First-principles data

Compound; Symmetry; Case; Theory; Remark; Result
NiAuIn4; P4/mmm, #123; (101) slab, 11.0 Å thick; AM05; -; work function 3.86 eV
La6NSe3S2; C2/m; neutral La vacancy (site 1 of 2), 36-atom cell; DFT-PBEsol; -; density of states within about 0.4 eV of the Fermi level 0.426 states/eV per atom
InGa3BP5; R3m, #160; (11-20) slab, 3.8 Å thick; DFT-HSE06; -; calculated band gap 2.30 eV
FeNi6; R-3, #148; (10-11) slab, 4.1 Å thick; PBEsol+DMFT; -; "largest lasting moment of a d shell in the paramagnet 2.633 μB; largest instantaneous moment of a d shell 2.807 μB"
TaWSe4; Pmma, #51; neutral W antisite on the Se site (next to 2 Ta and 1 W), relative to the pure elements, supercell of 24 atoms; OFR2; doubtful: it includes the strain energy of another functional's geometry; defect formation energy 4.53 eV
CoNiB; Fdd2, #43; -; DFT-r2SCAN; -; "lattice constant a 7.867 Å; lattice constant b 9.221 Å; lattice constant c 6.066 Å"
YAgTe2O8; I-4, #82; Te-site vanadium (site 1 of 2), 1 out of 8; r2SCAN+D3(BJ)-ATM; doubtful; "net spin moment of the cell 0.221 μB; largest spin moment on one atom 0.171 μB"
YRuRh2C; Cmmm; -; DFT (LDA); -; density of states within about 0.4 eV of the Fermi level 0.555 states/eV per atom
CaNbRh2; P4/mmm, #123; -; MACE-MPA-0 (machine-learned potential); -; volume 18.6 Å³/atom
SrRhO6I; P312, #149; (11-20) slab, 10.4 Å thick; BEEF-vdW; doubtful: it includes the strain energy of another functional's geometry; surface energy 0.97 J/m2
Ge5Sb3; Pm-3m, #221; -; r2SCAN+SOC; -; energy of formation 0.28 eV/atom
CuCd2GaS4; Cm; (010) surface, 5.8 Å film; DFT-r2SCAN; -; surface energy 0.41 J/m2
MgHfZrZn; P4mm; (110) surface, 8.7 Å film; DFT-HSE06; -; work function 3.71 eV
ScRh3Si7; R-3c, #167; Si-site Zn (9-fold site), 1 out of 28; DFT-r2SCAN; -; substitution energy 0.14 eV
Ac2MnNiO6; C2/m; neutral Ni vacancy, 40-atom cell; DFT-r2SCAN; -; "net spin moment of the cell 16 μB; largest spin moment on one atom 2.701 μB"
CuFe4Pd2Ni; P4/mmm, #123; -; DFT-PBEsol; -; net moment 1.52 μB/atom
CuSn2S4; I41/amd, #141; -; DFT-PBEsol; -; "lattice constant a 7.444 Å; lattice constant c 10.52 Å"
Cu2Al3; P-3m1, #164; Al-site Sn (6-fold site), 1 out of 18; DFT-PBEsol; -; density of states within about 0.4 eV of the Fermi level 0.283 states/eV per atom
Zr10Ga6C; P-31m; -; DFT-PBEsol; -; density of states within about 0.4 eV of the Fermi level 0.841 states/eV per atom
Rb2NaAsF6; Fm-3m; neutral Na vacancy, 40-atom cell; DFT-r2SCAN; -; "net spin moment of the cell 1 μB; largest spin moment on one atom 0.084 μB"
Co2Ag3Al3; Cm, #8; (010) slab, 5.7 Å thick; DFT-PBEsol; -; calculated band gap 0.00 eV
AlTiTaO6; P42nm, #102; neutral Al vacancy, 36-atom simulation cell; M11; doubtful: the moment doesn't fit the electron count, so bands are partly filled on this k-mesh; "calculated widest gap near the Fermi level 3.841 eV; calculated gap between filled and empty levels 0.000 eV; net spin moment of the cell 2 μB; largest spin moment on one atom 0.645 μB"
sodium aluminum tetrafluoride; Cmcm, #63; (110) slab, 3.5 Å thick; vdW-DF2; -; ionization energy 8.70 eV
Hf3Zr2S5Se5; Cm, #8; sheet, 2-layer stack; HSE06+D3(BJ); -; calculated band gap 1.38 eV